* amorphous In-Ga oxide (In:Ga = 2:1), Ga atom (bonded to 4 O; 3.90 Å from the defect) at interstitial H (charge -1; as H on metal; nearest metals In at 1.8 Å, In at 2.0 Å, In at 2.1 Å, Ga at 3.2 Å and In at 3.5 Å): r²SCAN (remark: such values missed their lab check; a learned potential made the glass; usually not the lowest form at this charge) ⁷¹Ga quadrupolar coupling constant C_Q 19.5 MHz, EFG tensor asymmetry 0.84
* bare GaAs(110) surface, N atom (in C6H14N; bonded to 2 C, and to Ga of the surface) of the adsorbed product of the step SiH3(NiPr2) → SiH3* + NiPr2*, coverage 0.74 per nm²: PBEsol ΔSCF on r2SCAN+rVV10 geometries (remark: its lab check passed, but had no case like this; the product may have lower forms) N 1s core ionization energy (relative to the vacuum level of the surface with no adsorbate, calibrated using one experimental peak) 401.97 eV
* the gas-phase dissociative electron attachment e⁻ + AlCl2(OtBu) → AlCl(OtBu) + Cl⁻: CCSD(T)//ωB97X-D3(BJ) (remark: not checked against measurements) thermodynamic energy threshold E_thr at 0 K 1.53 eV
* ZrHfO4 (Pc), silicon–aluminum defect pair (Si(Hf)–Al(Hf)), polar orthorhombic phase, Hf and Zr in alternate (001) planes, charge -1, C1 symmetry, local vibrational mode: the highest of 3: RPBE at r2SCAN's lattice (remark: its lab check passed, but had no case like this) harmonic vibrational frequency 888 1/cm
* Zn3MgSe4 (P-43m), rhenium-for-zinc substitution, an ordered alloy: DD-RSH-CAM nearest-neighbour Re–Se distance, charge state +3 2.35 angstrom, rhenium displacement from the lattice site in the +3 charge state 0.02 angstrom, nearest-neighbour Re–Se distance, charge state +2 2.38 angstrom, rhenium displacement from the lattice site in the +2 charge state 0.02 angstrom, nearest-neighbour Re–Se distance, charge state +1 2.48 angstrom, rhenium displacement from the lattice site in the +1 charge state 0.02 angstrom
* bare GaSb(110) surface, etch step (*Sb)2(*SbCl)GaCl → the surface without it + GaCl(g) (GaCl leaving; once the site has reacted with 1 Cl2), 1.58 nm² cell: r2SCAN+rVV10 (remark: not checked against measurements; it's only for a move to another site; the saddle may be that of another motion) activation energy 1.79 eV, E_a,rev (from the adsorbed products) 0.85 eV, maximum energy climb along the path through desorption, from any state to a later one 2.04 eV
* rutile SnO2 (P42/mnm), Zn on Sn's site next to interstitial H, charge 0, spin 1/2, about C1 symmetry, nucleus: Sn with 6 O at 1.99 to 2.16 Å, 2.16 Å from the atom with the most spin: HSE spin-up minus spin-down electron count in the atom's Voronoi cell -0.006 electrons, PAW-sphere s spin population of the atom -0.003 electrons, N_p↑ − N_p↓ in the atom's PAW sphere -0.007 electrons, atomic d spin population ρ_d (PAW sphere) -0.002 electrons, f component of the site's PAW-sphere spin magnetisation 0.001 electrons
* H interstitial near the amorphous Y2O3/amorphous SiO2 interface, 2.0 Å into the amorphous SiO2 from interface 1, bonded to 1 O at charge +1, bonded to 1 Si at charge -1: TASK (remark: one site in one model; a metastable level in HSE06; includes a wider rearrangement of the stack; the H stays a proton, with its electrons on the stack's own atoms; the same calculation in HSE06 missed its lab check) (+1/0) charge transition level above the a-Y2O3 VBM 4.22 eV
* anatase TiO2 (I4_1/amd), cobalt-for-titanium substitution, charge 0, spin 1/2, about C2v symmetry, nucleus: O with 1 Co at 1.77 Å and 2 Ti at 2.00 Å, 1.77 Å from the atom with the most spin: PBEsol on HSE06 geometries (remark: a lower, rearranged state exists) a_iso(¹⁷O) -7.76 MHz, axial component of the ¹⁷O hyperfine tensor, (A∥ − A_iso)/2 -33.1 MHz, ¹⁷O C_Q -3.16 MHz, spin-up minus spin-down electron count in the atom's Voronoi cell 0.202 electrons
* reaction MoH2Cp2* + O* → MoH2(cyclo[CCHCHCHCH])(Cp)* + OH* on Mo(111): r2SCAN+rVV10//rev-vdW-DF2 (remark: the same calculation in rev-vdW-DF2 missed its lab check; an adsorbate's ring lies on the surface, and has nearly left its metal; further bonds break past the saddle) E_a relative to separately adsorbed reactants 1.25 eV
* individual iron adatom on the surface of monolayer 1T-HfS2: GGA-PBEsol (remark: the same calculation in r2SCAN+rVV10 missed its lab check on metal adatoms) adsorption energy referenced to the isolated gas-phase atom (negative if bound) -4.674 eV
* amorphous indium gallium zinc oxide with an atomic ratio of In:Ga:Zn = 5:1:6, O atom (bonded to 3 In and 1 Zn; 3.49 Å from the defect) at interstitial H (charge -1; as a hydroxyl; nearest metals Zn at 2.2 Å, Zn at 2.4 Å, In at 2.5 Å, Zn at 2.7 Å and In at 2.7 Å): LAK on r2SCAN geometries (remark: such values missed their lab check; a learned potential made the glass; it may ionize in a larger cell; metals trap two of the electrons, and in HSE06 such forms are almost never as stable as charge +1) ¹⁷O NMR quadrupolar coupling parameter C_Q -3.17 MHz
* Ga3AlP4 (P-43m), vanadium (V, which isn't a vacancy) on Al's site, an ordered alloy, with the pure elements as reservoirs: r2SCAN with HSE06 band edges (remark: not checked against measurements) formation energy for E_F in the middle of the band gap 1.13 eV, most stable charge state with the Fermi level at midgap 0.00 e
* initially bare SrO-terminated tetragonal SrTiO3(001) surface with 2 F in place of each of 7.4 O per nm², 1.21 nm² cell: r2SCAN+rVV10 (remark: a rebuilt layer, which a real surface needn't reach; from a provisional projection) average Sr-O back-bond ICOHP before surface modification (bonds that stay intact, surface Sr that receives 6 added F) -0.55 eV, final-state average ICOHP of the unbroken back bonds to O of surface Sr atoms having 6 added F neighbors -0.34 eV
* tetragonal Hf0.5Zr0.5O2 (P42/nmc) whose cation sites are 3.12% Al and 3.12% Gd and whose O sites are 1.56% vacant for charge compensation, stress-free, one quasi-random Hf15Zr15AlGdO63 cell: LDA (remark: not checked against measurements) minimum pseudocubic lattice parameter 5.022 angstrom, intermediate pseudocubic lattice constant 5.029 angstrom, max(a_pc, b_pc, c_pc) 5.101 angstrom
* (0001) surface of β-Si3N4 bearing 6.0 NH2 and 6.0 NH per square nanometer, band of the N-H stretch of hydrogen-bonded NH bonded to two Si (one mode per cell) at the reacting site after the step N-H* + HfI4 → N-HfI3* + HI, 1.5 nm² cell: rev-vdW-DF2 (remark: not checked against measurements; the product may have lower forms) surface-normal component of the infrared intensity per cell 38 km/mol
* a single V adatom on monolayer 1T-ZrS2: r2SCAN+rVV10 (remark: may depend on the cell and k-mesh) shortest distance to an S atom at the most stable adsorption site 2.30 angstrom, adatom height at the lowest-energy site, relative to the outermost atom of the clean surface 0.85 angstrom, Bader charge at the preferred adsorption site 1.20 e, unsigned Hirshfeld spin moment of the adatom in its ground-state adsorption site 2.48 μ_B
* amorphous In-Ga-Zn oxide (In:Ga:Zn = 2:3:1), Zn atom (bonded to 4 O at 1.92 to 2.08 Å), defect-free, quenched sample 8: r²SCAN (remark: such values missed their lab check; a learned potential made the glass) ⁶⁷Zn quadrupole coupling constant (C_Q) 14.4 MHz, EFG tensor asymmetry 0.38
* amorphous indium gallium zinc oxide with an atomic ratio of In:Ga:Zn = 1:2:1, O atom (neighbours Ga at 1.85 Å (which has 4 O), Ga at 1.86 Å (4 O), Zn at 2.03 Å (4 O); 3.43 Å from the defect) at an O vacancy (charge 0; the missing O was bonded to 1 In, 1 Ga and 1 Zn; nearest metals In at 1.3 Å, Ga at 1.7 Å, Zn at 3.2 Å, In at 3.4 Å and Zn at 3.5 Å): LAK ΔSCF on r2SCAN geometries (remark: not checked against measurements; a learned potential made the glass; includes a lasting rearrangement of the glass) O 1s core-level shift (CLS) from the mean O binding energy in the pristine film 0.20 eV
* interstitial O2 in amorphous In-Ga-O (In:Ga = 1:5): HSE06 (relaxed in HSE06) (remark: a learned potential made the glass; not checked against measurements, and a related check on crystals missed) void-adjacent-site standard deviation of the effective U 0.36 eV
* transition state 3 of the ScF2(H2O)-NHSc(OH)2(H2O) + HF2⁻ reaction in water (Sc–N scission pathway, cluster model of ScN), 3 further explicit waters, etchant at 1 mol/L, a path on which the metal first binds the new group; at this point: Sc-N breaks and H transfer: ωB97M-V/SMD//B3LYP-D4 Sc-N Wiberg bond order (bond to the leaving group) 0.11, partial charge on the central Sc from IAO population analysis 1.45 e, IAO-derived partial atomic charge on the N being displaced -0.99 e
* non-crystalline Al2O3 with 7.2 F atoms per square nanometre, ligand transfer F* + Zn(CH3)2 → CH3* + ZnF(CH3), which hands CH3 to a top Al atom (originally bonded to 2 O and 2 F), 1.11 nm² cell: r2SCAN+rVV10 (remark: not checked against measurements; one patch of a glass that a learned potential made; the surface is metastable, as it has a lower form) most strongly bound state energy found, relative to the isolated reactants -1.19 eV, ΔE_rxn from the most strongly bound state found to the separated products 1.93 eV
* GaN, lithium–fluorine defect pair (Li(Ga)–F(N)), charge 0, Cs symmetry, local vibrational mode: the 2nd highest of 6, mostly of atoms other than the defect's Li and F: r²SCAN (remark: may lie within the host's longitudinal optical band) harmonic vibrational frequency 753 1/cm, harmonic vibrational frequency (72-site supercell, single k-point) 762 1/cm
* TiSi2 (Fddd), P migration by the interstitial mechanism, at rest P takes a site of Si and pushes that atom out, with a the shortest axis and c the longest: r2SCAN+rVV10 on rescaled r2SCAN geometries (remark: not checked against measurements; the lowest interstitial has a host atom off its site, which may take a high barrier to reach; in the undisturbed crystal it would dissolve less, bind to vacancies more strongly and perhaps move faster; an unconverged hop may be higher) diffusion barrier along [100] without ZPE correction 0.46 eV, activation energy for migration parallel to [100] including r2SCAN zero-point energy 0.45 eV